| formula | symmetry | method | volume [Å3/atom] |
|---|---|---|---|
| Al6PAs5 | R3 | GFN1-xTB (tight binding) | 21.6 |
| Co8Pt3 | C2/m | EAM (force field) | 12.0 |